According to LDA (VWN), AsF5 in I4/m (ε_biax = +1% in the (001) plane) (remark: doubtful: it includes the strain energy of another functional's geometry) has an energy relative to the unstrained cell of 1.659 meV/atom.

According to GGA-PBEsol, LiCaAlF6 (LiCAF) (ε_biax = -0.75% in the (0001) plane) has an energy relative to the unstrained cell of 0.726 meV/atom and a mean in-plane stress, positive in tension of -0.859 GPa.

According to GGA-PBEsol, Ge5C3 in Cm (ε_biax = +3% in the (001) plane) (remark: doubtful) has an energy relative to the unstrained cell of 15.66 meV/atom.

According to GFN1-xTB (tight binding), B2NP in R3m (ε_biax = +2% in the (0001) plane) has an energy relative to the unstrained cell of 10.09 meV/atom and a mean in-plane stress, positive in tension of 8.899 GPa.

At the GGA-PBEsol level, β-Ge3N4 (biaxially strained by +2.4% in the (0001) plane, cell otherwise fixed) (remark: doubtful) shows an energy relative to the unstrained cell of 18.51 meV/atom.

At the GGA-PBE level, MgCdZnO3 in P3m1 ([0001] axis strained uniaxially by +1.5%) shows an energy relative to the unstrained cell of 1.499 meV/atom and a uniaxial stress, positive in tension of 2.469 GPa.

According to GGA-PBEsol, Ba2ZrTiO6 in P4/mmm (+1.2% biaxial strain in the (001) plane) has an energy relative to the unstrained cell of 4.061 meV/atom and a mean in-plane stress, positive in tension of 4.060 GPa.

According to GGA-PBE, a nanosheet of WMoS2Te2 (biaxial in-plane strain ε = +4%) has an energy relative to the unstrained cell of 40.42 meV/atom and a mean in-plane stress, positive in tension of 4.564 N/m.